Simulation summary

[LDA] Ga1 In3 Se4 in R3m (remark: doubtful: it includes the strain energy of another functional's geometry): heat of formation = -0.48 eV/atom
[HSE06+D3(BJ)] Hf1 Pt2 S6 in C2/m (remark: doubtful: it includes the strain energy of another functional's geometry): heat of formation = -0.90 eV/atom